compound, space group, system, theory, remark, energy of substitution [eV]
MgAgBi, #129, "S atom occupying a Bi lattice site (S_Bi), 1 in 8", DFT-LDA, doubtful: it includes the strain energy of another functional's geometry, -0.80
Cu2ZnSnSe4, I-42m, "Si substituting for Se, 1 in 16", MACE-MPA-0+D3(BJ) (machine-learned potential), -, 1.77
GaAl₂AsSb₂, #119, "Sn atom occupying a Ga lattice site (Sn_Ga), 1 in 5", r2SCAN+SOC, -, 1.43
PdGeS, #29, "As atom occupying a Ge lattice site (As_Ge), 1 in 8", DFT-LDA, doubtful: it includes the strain energy of another functional's geometry, 0.39